Simulation summary

HSE06 run on Si dangling bond (backed by two Si and one O) with added Cl near the interface of SiO2 on Si0.75Ge0.25(001) strained to Si, 0.8 Å into the Si0.75Ge0.25 from interface 2 (remark: one site in one model; shallow levels aren't counted; a lower structure may be missing) finished: charge state with the lowest formation energy at every Fermi level in the Si0.75Ge0.25 gap = 0.00 e